DFT results

## breaking of the silicon-silicon bond in Si(SiH3)F2-SiH3 (a molecular model of silicon) by the HF2⁻ ion in water, 1 further explicit water, etchant at 1 mol/L, associative path
ωB97M-V/SMD//B3LYP-D4 results
remark: this method missed its lab check; with so few waters the barrier may be far off
gas-phase electronic contribution to ΔG‡ at 25 °C: 54.1 kJ mol⁻¹
implicit solvation contribution to the free energy barrier at 25 °C: 5.8 kJ mol⁻¹
ΔZPE term of the free-energy barrier ΔG‡ at 25 °C: -7.1 kJ mol⁻¹
thermal enthalpy term in the activation free energy at 25 °C: -1.0 kJ mol⁻¹
entropy correction (-TΔS) to the Gibbs activation energy at 25 °C: 2.2 kJ mol⁻¹